Calculated properties

1. Ni2PdPtSi4 (Pm), (100) in-plane biaxial strain of -2%: CHGNet 0.3.0 (machine-learned potential) strain energy per atom 4.448 meV/atom, half-trace of the in-plane stress tensor (compression negative) -2.534 GPa
2. Ge3Si (Pmn2_1), +0.75% uniaxial deformation along [001]: Tersoff (force field) strain energy per atom 0.541 meV/atom, uniaxial stress (tension positive) 1.071 GPa
3. Zr2HfSr3O9 (P4/mmm), -1% uniaxial deformation along [001]: DFT-r2SCAN strain energy per atom 1.566 meV/atom, uniaxial stress (tension positive) -3.413 GPa
4. WMoS4, sheet, +2% biaxial strain in its plane: DFT-r2SCAN strain energy per atom 12.72 meV/atom, mean in-plane 2D stress (positive = tensile) 3.417 N/m
5. Al4Ga4N5P3 (Pm), under uniaxial strain of -2.25% in the [001] direction, other dimensions fixed: DFT-PBE strain energy per atom 6.324 meV/atom, uniaxial stress (tension positive) -6.288 GPa
6. W2CuAl5 (P4/mmm), -0.8% biaxial strain in the (110) plane: EAM (force field) strain energy per atom 1.355 meV/atom, half-trace of the in-plane stress tensor (compression negative) -1.689 GPa
7. Pb2AlNbO6 (Pmm2), -1.5% biaxial strain in the (001) plane: DFT (LDA) (remark: doubtful) strain energy per atom 5.822 meV/atom
8. A-type La2O3, strained +4.5% in shear between [1-100] and [11-20]: PET-OMAD-S (machine-learned potential) strain energy per atom 10.68 meV/atom, shear component of the stress tensor 3.109 GPa
9. Si2GeO6 (C222), (010) in-plane biaxial strain of -2%: DFT (LDA) strain energy per atom 6.325 meV/atom, half-trace of the in-plane stress tensor (compression negative) -3.334 GPa
10. Hg5Se4Te (I-4m2), +1% uniaxial deformation along [001]: MACE-MPA-0 (machine-learned potential) strain energy per atom 0.191 meV/atom, uniaxial stress (tension positive) 0.193 GPa
11. C, nanosheet, under an in-plane biaxial strain of +1.5%: DFT-PBE strain energy per atom 14.26 meV/atom, mean in-plane 2D stress (positive = tensile) 5.466 N/m
12. In3SrNaP4 (P-43m), (001) in-plane biaxial strain of +2%: PET-OMAD-S+D3(BJ) (machine-learned potential) strain energy per atom 4.636 meV/atom, half-trace of the in-plane stress tensor (compression negative) 1.364 GPa